Computed values

Formula  Symmetry  Case  Functional  Remark  Result
bare (-111) surface of monoclinic HfO2  -  surface O atom (bonded to 2 Hf, and to Br of the adsorbate; 0.1 Å above the adsorbate-free surface's top heavy atom) beside reacted Br2 (split into Br (on Hf) and Br (on O)), surface concentration Γ = 0.76 nm⁻²  r2SCAN+rVV10  other products may be lower  d(O–Hf) 2.20 Å; surface–adsorbate O–Br bond length 1.82 Å
alpha-quartz silica  No. 154  hafnium-hafnium pair (Hf_{Si}–Hf_{Si}), charge -1, spin 1/2, about C1 symmetry, nucleus: O with 2 Si at 1.61 to 1.62 Å, 3.57 Å from the atom with the most spin  r2SCAN on HSE06 geometries  in a test radical the isotropic part was over 25% off the all-electron value  isotropic part of the ¹⁷O hyperfine tensor -18.7 MHz; anisotropic ¹⁷O hyperfine coupling constant b (A∥ = a + 2b) -1.36 MHz